Computed values

Compound, Case, Method, Remark, Quadrupole coupling C_Q of ⁷¹Ga [MHz], Field-gradient asymmetry η
InGaZnO4 (amorphous), "Ga atom (with a share of the trapped electrons; neighbours O at 1.92, 1.96 and 1.97 Å; nearest metal Zn at 2.46 Å; 2.87 Å from the defect) at an O vacancy holding one H (charge -1; as H on metal; the missing O was bonded to 1 In, 2 Ga and 1 Zn; nearest metals Zn at 1.8 Å, Ga at 2.2 Å, Ga at 2.4 Å, In at 2.5 Å and Ga at 2.9 Å)", HSE06 on r2SCAN geometries, "such values missed their lab check; a learned potential made the glass; it may ionize in a larger cell; metals trap two of the electrons, and in HSE06 such forms are almost never as stable as charge +1; includes a lasting rearrangement of the glass", -26.2, 0.72